Calculated properties

DFT-HSE06 run on trimagnesium phosphate (space group R-3m, No. 166) finished: calculated direct band gap = 6.95 eV
DFT-HSE06 run on AgGaMg2S4 (space group Pmn21, No. 31) finished: calculated direct band gap = 3.43 eV
HSE06+D3 run on trigonal GST finished: calculated direct band gap = 0.26 eV, calculated band gap with SOC = 0.00 eV, density ρ = 6.74 g/cm3, formation energy with respect to competing phases = 5 meV/atom; vs observed: optical gap = 0.5 eV (hexagonal), density = 6.441 g/cm³ (trigonal, X-ray density)
DFT-HSE06 run on BaCaO6Ti2 (space group I4mm, No. 107) finished: calculated direct band gap = 3.59 eV, calculated band gap with SOC = 3.59 eV
DFT-HSE06 run on Cs2Se3Sn (space group C2/m, No. 12) finished: calculated direct band gap = 2.80 eV, calculated band gap with SOC = 2.75 eV
DFT-HSE06 run on Li2BaSnTe4 (space group I-42m) finished: calculated direct band gap = 1.26 eV, calculated band gap with SOC = 1.25 eV
DFT-HSE06 run on GdMn3O12V4 (space group Im-3, No. 204) finished: calculated direct band gap = 1.85 eV, density ρ = 5.83 g/cm3, formation energy with respect to competing phases = 69 meV/atom
DFT-HSE06 run on AsSbSe3 (space group Pnma, No. 62) finished: calculated direct band gap = 0.99 eV, calculated band gap with SOC = 0.89 eV